First-principles data

Ti4S2Se5Te [P3m1, no. 156] (in the Hf4S2Se5Te lattice) was studied in rev-vdW-DF2 (remark: doubtful: the average over energy may be far from the value at the Fermi level itself, and can even change the other way), where its N(E) within ~0.4 eV of EF equals 0.556 states/eV per atom. Cu6SnO8 [Fm-3m, no. 225] was studied in DFT (r2SCAN), where its N(E) within ~0.4 eV of EF equals 0.433 states/eV per atom. Nb6Fe7 [R-3m, no. 166] was studied in HISS, where its N(E) within ~0.4 eV of EF equals 0.542 states/eV per atom, its spin polarisation in the vicinity of the Fermi level equals 34.53 % and its maximum site-projected spin moment equals 2.994 μ_B. Within v2-sregTM, Sc5SiSe4S [C2/m] (-3% biaxial strain in the (001) plane, other dimensions held) is found to have a N(E) within ~0.4 eV of EF of 0.224 states/eV per atom. Sr2YScAg4Zn4 [C2/m, no. 12] was studied in BLYP, where its N(E) within ~0.4 eV of EF equals 0.744 states/eV per atom. TaPt3Se8 [C2/m] (at 4 GPa) was studied in r2SCAN+D3(BJ), where its N(E) within ~0.4 eV of EF equals 0.304 states/eV per atom. RhNiSi3Ge [P21/m, no. 11] was studied in DFT (r2SCAN) (remark: doubtful: the average over energy may be far from the value at the Fermi level itself, and can even change the other way), where its N(E) within ~0.4 eV of EF equals 0.228 states/eV per atom. AgCr4MnSe8 [F-43m] (-2.4% biaxial strain in the (001) plane) was studied in DFT (r2SCAN), where its N(E) within ~0.4 eV of EF equals 0.233 states/eV per atom, its spin polarisation in the vicinity of the Fermi level equals 76.51 % and its maximum site-projected spin moment equals 4.101 μ_B. Ni2BC [P-1] was studied in hybrid DFT (HSE06), where its N(E) within ~0.4 eV of EF equals 0.261 states/eV per atom. Zr4V4SiGe3 [Pm, no. 6] was studied in r2SCAN+SOC, where its N(E) within ~0.4 eV of EF equals 0.635 states/eV per atom. Within DFT-PBEsol, RuTiTaO6 [P42nm, no. 102] is found to have a N(E) within ~0.4 eV of EF of 0.335 states/eV per atom, a spin polarisation in the vicinity of the Fermi level of -46.74 % and a maximum site-projected spin moment of 0.736 μ_B. Pd9CuSn2 [P4/mmm, no. 123] was studied in DFT (LDA), where its N(E) within ~0.4 eV of EF equals 0.822 states/eV per atom. Within SOGGA, PtCo3Ga4 [R3, no. 146] (spin-paired calculation) is found to have a N(E) within ~0.4 eV of EF of 0.891 states/eV per atom. Within DFT (LDA), Au8InSn2 [C2/m] is found to have a N(E) within ~0.4 eV of EF of 0.329 states/eV per atom. Within DFT (LDA), Mg3NbIr4 [P4/mmm, no. 123] is found to have a N(E) within ~0.4 eV of EF of 0.271 states/eV per atom. Within DFT-PBEsol, Ca3LaRh4Sn8 [Cm, no. 8] (P = 2 GPa) is found to have a N(E) within ~0.4 eV of EF of 0.396 states/eV per atom.